compound  system  functional  remark  log kb (base 10, backward reaction, s⁻¹) at 250 °C
bare Cu(111) slab  reaction C6H13S* → C6H13* + S* at a full inhibitor layer of hexanethiol (bound by HexSH → C6H13S* + ½ H2; 6.1 per nm²), 1.48 nm² cell  transition-state theory on rev-vdW-DF2//r2SCAN+rVV10  r2SCAN+rVV10 missed its lab check on layers' densities and losses; the products may lie far above their lowest places  12.2